Simulation summary

With rev-vdW-DF2, we obtain for scission of surface-bound SiI(CH3)3 into surface-bound SiI(CH3)2 and CH3 on Mo(110) (remark: not checked against measurements) a reaction energy (each species adsorbed separately) of 0.68 eV.